DFT (LDA) run on IrRh2In4, (10-11)-oriented film, thickness: approx. 8 Å, indexing: ordered cell, substitution: Pb for outermost In finished: density of states within about 0.2 eV of the Fermi level = 0.608 states/eV per atom
hybrid DFT (HSE06) run on Nb2Co2In(100) (P4/mbm, #127), 10.5 Å thick film finished: theoretical band gap = 0.00 eV
DFT (PBEsol) run on K2SBr6 (Fm-3m, #225) finished: shear modulus (Hill average) = 7.73 GPa, Young's modulus (Hill average) = 19.96 GPa, elastic constant C11 = 22.90 GPa, elastic constant C12 = 12.53 GPa, elastic constant C44 = 10.09 GPa, highest zone-centre vibration of the computed cell = 312.9 cm⁻¹
hybrid DFT (HSE06) run on MnPtCu2 (I4/mmm, #139), Ga_{Cu}, Ga doping level: 25% finished: density of states within about 0.4 eV of the Fermi level = 0.229 states/eV per atom, spin polarisation near the Fermi level = -2.57 %, net spin moment of the cell = 8.768 μB, largest spin moment on one atom = 4.317 μB